DFT results

Task: estimate the r2SCAN meta-GGA result for Sr₃Ni₆As₂P₄ (space group Immm, No. 71).
Answer: E_f -0.83 eV/atom

Q: What does HSE06 hybrid DFT give for YCu₂ScTe₂Se₂ (space group P2₁/m, No. 11)?
A: The E_f is -1.22 eV/atom.

Task: estimate the r²SCAN+rVV10 result for ordered AcAs₀.₅P₀.₅ (space group P6₃/mmc, No. 194).
Answer: E_f -1.66 eV/atom

Task: estimate the r²SCAN+rVV10 result for Ba3Cu2O (space group P-6m2).
Answer: E_f -0.84 eV/atom

Q: What does r2SCAN meta-GGA give for LiB6N4 (space group P-3m1)?
A: The E_f is -0.93 eV/atom.

Task: estimate the r²SCAN+rVV10 result for Mg₃In₆Te₈ (space group P3̄m1, No. 164).
Answer: E_f -0.55 eV/atom

Task: estimate the DFT-LDA result for NiAu31Tl15PbSb4P28 (space group Pm).
Answer: E_f -0.12 eV/atom

Q: What does r²SCANh give for Mg₇Be₈GaS₁₆ (space group P2, No. 3)?
A: The E_f is -1.32 eV/atom.

Q: What does r2SCAN meta-GGA give for VMoN3 (space group Cmcm)?
A: The E_f is -0.64 eV/atom.

Task: estimate the r²SCAN+rVV10 result for Cs2LaSb4O12F (space group R-3).
Answer: E_f -2.09 eV/atom

Task: estimate the HSE06 hybrid DFT result for Sc₆MoO₁₂ (space group R3̄, No. 148).
Answer: E_f -3.34 eV/atom

Q: What does r2SCAN meta-GGA give for Co₂GaN₃ (space group Imm2, No. 44)?
A: The E_f is 0.02 eV/atom.